PET-MAD-S 1.6 (machine-learned potential) predicts that ordered In0.5Al0.5S [Ima2, orthorhombic] has a ΔH_f of -0.95 eV atom⁻¹.